DFT results

At the r2SCAN with spin-orbit coupling, ΔSCF scaled to measurement level, Rb₂ZrO₃ (Cmcm, #63) (ion: Bi3+) shows a Bi³⁺ ¹S_0 → ³P_1 absorption energy of 3.05 eV.
According to r2SCAN+rVV10, the rutile SnO₂(110) surface has a surface energy σ of 1.57 J/m2.
At the DFT (r2SCAN) level, TiZn (P4/mmm) shows a D_calc of 6.12 g/cm^3, a decomposition energy (negative if stable) of -23 meV per atom, a cohesive energy Ec of 3.34 eV/atom and a DOS at EF of 0.50 per eV per atom.
According to r2SCAN+rVV10, Hg₃MoO₆ (R3̄, #148) has a heat of formation of -0.90 eV/atom.
At the DFT (r2SCAN) level, the La₃CuGeS₇(101̄0) surface (P6₃, #173) shows a surface energy σ of 0.65 J/m2.
At the r2SCAN+rVV10 level, CsInSiO4 (Imm2) shows an average electron effective mass of 0.49 m₀.
According to hybrid DFT (HSE06), K₂ZnBr₄ (P2₁/m, #11) has a computed energy band gap of 4.88 eV.
According to Golden-rule ionisation rates on PBE orbitals with energies corrected to HSE06, 30 µm of 3C-BN, doped to 2e15 cm⁻³ has a hole impact-ionization threshold Eth of 7.93 eV.
At the r2SCAN+D4 level, ZnPoO3 (P4mm) shows a volume of 13.0 Å^3/atom.
At the DFT (r2SCAN) level, Ac₂Ti₂O₇ (Fd3̄m, #227) shows a D_calc of 7.31 g/cm^3, a decomposition energy (negative if stable) of 145 meV per atom and a cohesive energy Ec of 6.79 eV/atom.
At the PBE level, the Au overlayer on Pd/Ir(111) (+2% applied strain) shows a d-band center εd of -3.52 eV, a lowest energy of exchange with the subsurface layer of 0.49 eV, a ΔE(OH) − ΔE_scaling(OH) of 0.13 eV and an oxygen reduction overpotential of 0.800 V.
According to r2SCAN+rVV10, Y2GeI2 (R-3m) has a volume of 32.6 Å^3/atom.